Computed values

According to HSE06, Fe2Ba2OS2F2 [I4/mmm, No. 139] (carriers: holes) (remark: or more, without spin-orbit coupling) has a maximum effective mass of holes over all directions with the HSE06 hybrid functional of 50 m_e.
At the HSE06 level, GaInZn2O5 [P63/mmc, No. 194] (carriers: holes) (remark: or more) shows a maximum effective mass of holes over all directions with the HSE06 hybrid functional of 50 m_e.
According to HSE06, CdZn4Se5 [R3m] (remark: or more) has a maximum effective mass of holes over all directions with the HSE06 hybrid functional of 50 m_e.